GeSiO4 [Cmmm], Br_O (next to 1 Ge and 2 Si), substitution level 1/16 by AM05 (remark: doubtful: the moment doesn't fit the electron count, so bands are partly filled on this k-mesh) → total spin magnetic moment of the cell 0.892 μB, largest on-site spin moment 0.325 μB
RbGeF2Cl(010) slab [P2_1/m], 12.0-Å-thick slab by HISS (remark: doubtful: it includes the strain energy of another functional's geometry) → γ_surf 0.12 J/m2
Cd6S2Se3Te(10-10) slab [P31m], 12.9-Å-thick slab by hybrid DFT (HSE06) → theoretical band-gap energy 2.24 eV
Hf4Sb2AsP, (11-20) film, about 8 Å thick by vdW-DF3-opt2 → theoretical band-gap energy 0.00 eV
Zr5TaSb2 [C2/c], As_Sb, substitution level 1/8 by BEEF-vdW (remark: doubtful: it includes the strain energy of another functional's geometry) → substitutional energy -0.35 eV
Cu3Si2 [R-3m] by PET-OMat-S (machine-learned potential) → lowest zone-center optical phonon frequency (negative if imaginary) 81.63 1/cm
NbW5Mo4 [P4/mmm], (110) surface, 6.7 Å film by DFT (PBEsol) → N(E) within ~0.2 eV of EF 0.993 states/eV per atom
V6WGe [Amm2], neutral Ge-on-V antisite (site 1 of 4), 32-atom cell by DFT (r2SCAN) → N(E) within ~0.4 eV of EF 0.763 states/eV per atom
Y2Sb [I4/mmm], (100) surface, 8.7 Å film by DFT (PBEsol) → N(E) within ~0.2 eV of EF 1.442 states/eV per atom
TaPd2 [I4/mmm] by optB88-vdW → elastic tensor component C13 149.6 GPa, elastic tensor component C33 353.2 GPa, elastic tensor component C44 78.85 GPa, Hill-averaged Poisson ratio 0.396
Au3Sn2(010) slab [Fdd2], 7.0-Å-thick slab by TM → work function 4.43 eV
zinc orthotitanate [Imma], neutral V_Zn (4-fold site), 28 atoms per supercell by mBEEF → total spin magnetic moment of the cell 2 μB, largest on-site spin moment 0.209 μB
RuCu5(100) slab [C2/m], 11.5-Å-thick slab by optB88-vdW (remark: doubtful: it includes the strain energy of another functional's geometry) → γ_surf 1.66 J/m2
Mg4Rh2Ag3 [P-3m1], (10-10) surface, 3.8 Å film by mBEEF (remark: doubtful) → work function 3.61 eV
Rb2PdH4(100) slab [I4/mmm], 6.0-Å-thick slab by PBEsol+DMFT → max. long-lived d moment (PM state) 0.000 μB, largest instantaneous d-shell moment m_inst 0.656 μB
Sc6IrAs2 [P-62m] by BEEF-vdW → N(E) within ~0.2 eV of EF 1.284 states/eV per atom
FeZn2Al6 [P-62m] by DFT (r2SCAN) → lattice constant a 7.090 Å, cell length c 3.007 Å, D_calc 4.421 g/cm³, nearest-neighbor distance averaged over all atoms 2.520 Å, avg. distance from Al to its 8 NNs 2.679 Å
Al2BAs3 [Imm2], (010) surface, 11.4 Å film by LAK → ionization potential 4.88 eV
SnSi4C3Ge2 [P3m1], As_C (next to 1 Si), substitution level 1/9 by DFT (r2SCAN) → N(E) within ~0.4 eV of EF 0.166 states/eV per atom
In6P5As [C2], neutral V_In (site 2 of 3), 36-atom supercell, elemental reference states by DFT (r2SCAN) (remark: doubtful) → defect formation energy 4.56 eV
dicopper tin trisulfide(010) slab [Imm2], 17.1-Å-thick slab by r2SCAN-L (remark: doubtful: it includes the strain energy of another functional's geometry) → γ_surf 0.33 J/m2
BaLa2Mn2O7 [I4/mmm], neutral Ba_La, 24-atom supercell, elemental reference states by vdW-DF-C09 (remark: doubtful: it includes the strain energy of another functional's geometry) → defect formation energy 1.60 eV
RuCo2Ni2Al5 [Cm] by MACE-MPA-0 (machine-learned potential) → formation energy per atom -0.63 eV atom⁻¹
Ti3Ta2NbGe4 [Amm2] by r2SCAN+rVV10 → N(E) within ~0.4 eV of EF 0.367 states/eV per atom
Zr2MoRh(110) slab [Fm-3m], 6.9-Å-thick slab by rev-vdW-DF2 → N(E) within ~0.2 eV of EF 1.207 states/eV per atom
nickel metasilicate(001) slab [C2/c], 9.7-Å-thick slab by DFT (PBEsol) (remark: doubtful: the cells may differ in a second way, such as a distortion that only some of them made, so their differences needn't come from the stated change) → CBM depth below vacuum 5.80 eV
Y2Pd2Al [P4/mbm] by DFT (r2SCAN) → lattice constant a 7.482 Å, cell length c 3.773 Å
WCrO4(010) slab [Cmmm], 6.7-Å-thick slab by hybrid DFT (HSE06) (remark: not the ground state) → magnetization M 0.67 μ_B/atom
VIr8, (110) film, about 11 Å thick ({100} on the underlying cubic axes), with Cu for the outermost Ir by DFT (r2SCAN) (remark: doubtful) → N(E) within ~0.2 eV of EF 0.803 states/eV per atom
CaGe2As2 [R-3m], two-dimensional (2D) nanosheet, 3 ML by hybrid DFT (HSE06) (remark: doubtful: the gap is so narrow that the bands may be crossed or inverted) → theoretical band-gap energy 0.11 eV
V2Pt3S3Se7 [Cm], two-dimensional (2D) nanosheet, layer count 1 by rVV10 → cleavage energy Ecl 0.47 J/m2
KRbCd2Ir2Cl12 [C2] by DFT (r2SCAN) → enthalpy of mixing ΔH_mix from the P312 end members RbCdIrCl6 and KCdIrCl6 1.563 meV/atom